bare Mo(110), ordered monolayer of the carboxylic acid C11H5F17O2 (R-COOH → RCOO* + ½ H2, R = 1H,1H,2H,2H-perfluorodecyl) by r2SCAN+rVV10 on rev-vdW-DF2 geometries (remark: this kind of calculation missed its lab check; at one density or more, a carboxylate has bent over, and binds through its carbon too) -> packing density with the lowest energy per molecule (out of 2.38, 2.86 and 3.58) 2.38 molecules/nm²
GaInZnO<sub>4</sub> in R3m, Ti incorporated on the In sublattice (Ti<sub>In</sub>), ordered host, defect charge +1, defect density 1E20/cm³, carrier scattering of phonons omitted, direction-averaged by r2SCAN + T-matrix and Boltzmann transport (remark: this method missed its lab check on dopants that give free carriers; the defect's scattering is probably a little low; the change in the bonds probably reaches beyond the atoms calculated; the real, disordered material conducts heat much less well) -> lattice thermal conductivity at 300 K (free paths limited by boundaries to 20 nm) 5.26 W/(m K), lattice thermal conductivity at 300 K (free paths limited by boundaries to 100 nm) 9.14 W/(m K), lattice thermal conductivity at 300 K (free paths limited by boundaries to 1000 nm) 15.5 W/(m K)
amorphous Ga-Zn oxide (Ga:Zn = 5:1), O vacancy holding one H (charge 0; as H on metal; the missing O was bonded to 3 Ga; nearest metals Ga at 1.8 Å, Ga at 1.9 Å, Ga at 2.3 Å, Ga at 2.9 Å and Ga at 3.3 Å) by DFT-r2SCAN (remark: not checked against measurements; a learned potential made the glass; this form is never the stable one in HSE06) -> standard deviation of the whole ESR pattern from In, Ga and H hyperfine splittings 70.1 mT, standard deviation of the whole ESR pattern from In, Ga and H hyperfine splittings (without the nucleus that adds most) 25.6 mT, participation ratio of the spin (as a share of a cell of about 170 atoms) 0.043
Si<sub>0.5</sub>Ge<sub>0.5</sub>(100)-(2×1) with the dangling bond of every dimer atom saturated by one H, C atom (in C2H5Zn; bonded to 2 H, C and Zn) of reacted ZnEt2 (split into C2H5Zn (on Ge) and C2H5 (on Si)), adsorbate coverage of 0.82 per nm² by r2SCAN on r2SCAN+rVV10 geometries (remark: one random arrangement of the alloy; other products may be lower) -> Bader charge of C (ground state) -0.26 e
N2 adsorbed on Si-terminated tetragonal MoSi2(112) precovered with 16.9 Si per nm², 1.24 nm² cell by rev-vdW-DF2 (remark: the surface itself rearranges; the layer rearranges into a lower form than its reference; the layer has a lower arrangement that the search missed) -> N-N bond length within the adsorbate 1.10 Å
gas-phase ion-pair formation e⁻ + Si(O)Me → SiMe⁺ + O⁻ + e⁻ by PBE0-D3(BJ)//ωB97X-D3(BJ) (remark: not checked against measurements) -> thermochemical threshold energy at 0 K 11.73 eV
Si<sub>27</sub>C<sub>18</sub>O<sub>45</sub>H<sub>54</sub> supercell representing low-k OSG (SiCOH) with 2 terminal methyls per 3 Si, one H2O molecule, in the limiting constriction of one cell, whose centre lies 2.37 Å from the nearest atom of the undistorted network, shortest contact 2.08 Å for H···H by transition-state theory on r2SCAN+rVV10 (remark: not checked against measurements; the glass is a bond-switching model; may hold only below about 10^5 Pa; a lower path may be missing; uncertain by an order of magnitude or more; a real film may be far more permeable) -> log10 of the permeability in mol/(m s Pa) (that cell's, dilute gas, 25 °C) -11.0
free pair of neutral zinc and yttrium atoms, lowest-lying state found, unrestricted orbitals by scalar-relativistic LDA (remark: unlike r2SCAN's) -> net number of unpaired spins (0.6 Å apart) 3, net number of unpaired spins (1.2 Å apart) 1, net number of unpaired spins (1.3 Å apart) 1, net number of unpaired spins (1.4 Å apart) 1, net number of unpaired spins (2.6 Å apart) 1
HfO<sub>2</sub>:Nd (Pca2₁, 12.5% cation-site substitution, 3.12% of O sites vacant for charge balance), fully relaxed, one Hf<sub>28</sub>Nd<sub>4</sub>O<sub>62</sub> SQS, uniform shift-across (SA) switching path through Pbcm, O passing through the cation planes by HSE06 on r2SCAN+rVV10 geometries (remark: the polar phase is strongly distorted; includes an atom's hop to another site; 4f levels left out) -> calculated band gap (at the transition state) 4.66 eV
the reaction CHCHCHCHCO* → CCHCHCHCO* + H* on Co(0001) by optB88-vdW//rev-vdW-DF2 (remark: the same calculation in rev-vdW-DF2 missed its lab check) -> activation barrier from the adsorbed reactant 0.42 eV
a free-standing (112) film of 8 cation layers cut from tetragonal (P42/nmc) Hf0.5Zr0.5O2, indexed on a 3.6 × 3.6 × 5.2 Å cell, Hf and Zr in alternate planes, in-plane lattice relaxed, with areas as cut, bare by r2SCAN+rVV10 (remark: not checked against measurements; the film left that phase as it relaxed, and what it became depends on the search) -> mean bond length in cation layer 1 (counted from the surface, mean of both faces) 2.070 Å, mean bond length in cation layer 2 (counted from the surface, mean of both faces) 2.134 Å, mean bond length in cation layer 3 (counted from the surface, mean of both faces) 2.137 Å, mean bond length in cation layer 4 (counted from the surface, mean of both faces) 2.142 Å
gaseous RuCpMe(CO)2, name: dicarbonyl(cyclopentadienyl)(methyl)ruthenium by PBE0-D3(BJ)//ωB97X-D3(BJ) (remark: not checked against measurements) -> vertical ionization energy 8.16 eV, adiabatic ionization energy 7.76 eV, adiabatic electron affinity 0.18 eV, anion vertical detachment energy 1.06 eV
c-[C(C(C)(CH<sub>3</sub>))CHCHC(C)CHCH]* → c-[C(C(C)(CH<sub>3</sub>))CHCC(C)CHCH]* + H* on Ru(10-11) by rev-vdW-DF2 (remark: this method missed its lab check) -> activation barrier from the adsorbed reactant 0.73 eV
Al(C<sub>2</sub>H<sub>5</sub>)<sub>3</sub>* dissociation to Al(C<sub>2</sub>H<sub>5</sub>)<sub>2</sub>* and C<sub>2</sub>H<sub>5</sub>* on the Al-terminated RuAl(100) surface at a precoverage of 15.8 O nm⁻², simulation cell of 1.07 nm² in the surface plane by harmonic transition-state theory on RPBE//rev-vdW-DF2 (remark: the surface itself rearranges; an adsorbed state may be short-lived; it may split as it lands; may include a further rebuilding of the surface; may be too fast, as any rise to the separated fragments isn't counted) -> log10 of the forward rate constant in s⁻¹ (200 °C) 11.8, log10 of the forward rate constant in s⁻¹ (300 °C) 11.9, log10 of the forward rate constant in s⁻¹ (400 °C) 12.0
gas-phase dissociative ionization e⁻ + CF2CFCF2 → CF2=C=CF2⁺ + F + 2 e⁻, parent molecule: pentafluoroallyl radical by r2SCAN-D4//ωB97X-D3(BJ) (remark: not checked against measurements) -> thermochemical threshold energy at 0 K 12.66 eV
boron-doped wurtzite Al<sub>0.75</sub>Sc<sub>0.25</sub>N (8.33% of cation sites), (0001)-oriented film at +2% biaxial strain, single Al<sub>32</sub>Sc<sub>12</sub>B<sub>4</sub>N<sub>48</sub> special quasirandom structure, lowest unconstrained polarization-switching path found for 48 formula units by r2SCAN+rVV10 -> volume per cation site (at the transition state) 22.27 Å³, c/a ratio (at the transition state) 1.471, calculated band gap (at the transition state) 2.85 eV